Computed values

1. aqueous cleavage of the Si-N bond of Si(NHSiH3)2(OH)-NHSiH3 (a cluster model of silicon nitride) by water (helped by NH4⁺), 3 additional explicit water molecules, 1 M etchant, associative mechanism: r²SCAN-D4/SMD//B3LYP-D4 (remark: this method missed its lab check; in ωB97M-V/SMD it lies below a neighboring minimum, so is no barrier from that side) ΔG of TS2 vs. separated reactants (Si–N cleavage, 25 °C) 31.0 kJ mol⁻¹
2. Si–O bond cleavage in Si(OH)3-OSiH3 (a cluster model of SiO2) by aqueous NH2OH attacking through its O atom, 3 additional explicit water molecules, 1 M etchant, associative mechanism: r²SCAN-D4/SMD//B3LYP-D4 (remark: this method missed its lab check; in ωB97M-V/SMD it lies below a neighboring minimum, so is no barrier from that side) Gibbs energy ΔG of transition state 2 (transfer of hydrogen) relative to the infinitely separated reactants at 25 °C 74.6 kJ mol⁻¹, ΔG‡ for Si-O bond cleavage via TS3 measured from the separated reactants at 25 °C 77.3 kJ mol⁻¹